First-principles data

According to r²SCAN, H_i defect in amorphous In-Zn oxide, cation ratio In:Zn = 1:3 (q = -1, O–H group with O–Zn = 2.05 Å, O–In = 2.23, 2.27 Å, H···O = 2.15 Å to the next O) (remark: a learned potential made the glass; this method's wavenumbers just missed their lab check) has a harmonic wavenumber of the O–H stretching mode of 3600 1/cm, an O-H bond length of 0.974 Å and a net charge on H by Bader partitioning of 0.60 e.
According to r²SCAN, H_i defect in amorphous In-Sn oxide, cation ratio In:Sn = 9:1 (charge state -1, H forms a hydroxyl on an O with three In neighbours (2.15, 2.29, 2.33 Å), nearest other O 2.25 Å from H) (remark: a learned potential made the glass; this method's wavenumbers just missed their lab check) has a harmonic wavenumber of the O–H stretching mode of 3710 1/cm, an O-H bond length of 0.967 Å and a net charge on H by Bader partitioning of 0.55 e.
According to r²SCAN, interstitial H in amorphous In-Ga oxide (In:Ga = 3:1) (charge -1, as a hydroxyl whose O is bonded to In at 2.17 Å, In at 2.20 Å, with the next O 2.37 Å from H) (remark: a learned potential made the glass; this method's wavenumbers just missed their lab check) has a harmonic wavenumber of the O–H stretching mode of 3643 1/cm, an O-H bond length of 0.972 Å and a net charge on H by Bader partitioning of 0.58 e.
At the r²SCAN level, H_i defect in amorphous In-Ga-Zn oxide, cation ratio In:Ga:Zn = 3:1:2 (Q = -1, μ3-hydroxo, r(Zn–O) = 2.00, 2.47 Å, r(In–O) = 2.10 Å, shortest r(H···O′) = 1.82 Å) (remark: a learned potential made the glass; this method's wavenumbers just missed their lab check) shows a harmonic wavenumber of the O–H stretching mode of 3438 1/cm, an O-H bond length of 0.978 Å and a net charge on H by Bader partitioning of 0.60 e.
According to r²SCAN, H_i defect in amorphous In-Zn oxide, cation ratio In:Zn = 5:1 (q = -1, O–H group with O–Zn = 2.25 Å, O–In = 2.25, 2.40 Å, H···O = 2.26 Å to the next O) (remark: a learned potential made the glass; this method's wavenumbers just missed their lab check) has a harmonic wavenumber of the O–H stretching mode of 3604 1/cm, an O-H bond length of 0.973 Å and a net charge on H by Bader partitioning of 0.55 e.
At the r²SCAN level, H_i defect in amorphous In-Ga-Zn oxide, cation ratio In:Ga:Zn = 2:1:3 (Q = +1, μ3-hydroxo, r(In–O) = 2.12, 2.28 Å, r(Zn–O) = 2.24 Å, shortest r(H···O′) = 1.65 Å) (remark: a learned potential made the glass; this method's wavenumbers just missed their lab check) shows a harmonic wavenumber of the O–H stretching mode of 2857 1/cm, an O-H bond length of 1.009 Å and a net charge on H by Bader partitioning of 0.62 e.
At the r²SCAN level, H_i defect in amorphous Ga-Zn oxide, cation ratio Ga:Zn = 1:5 (charge state +1, OH group bound to Ga (1.89 Å) and Zn (1.96 Å) through O, H···O distance to the next O 1.86 Å) (remark: a learned potential made the glass; this method's wavenumbers just missed their lab check) shows a harmonic wavenumber of the O–H stretching mode of 3301 1/cm, an O-H bond length of 0.988 Å and a net charge on H by Bader partitioning of 0.61 e.
According to r²SCAN, H_i defect in amorphous In-Ga oxide, cation ratio In:Ga = 1:5 (charge state +1, H forms a hydroxyl on an O with two Ga neighbours (1.86, 1.96 Å), nearest other O 1.78 Å from H) (remark: a learned potential made the glass; this method's wavenumbers just missed their lab check) has a harmonic wavenumber of the O–H stretching mode of 3392 1/cm, an O-H bond length of 0.982 Å and a net charge on H by Bader partitioning of 0.63 e.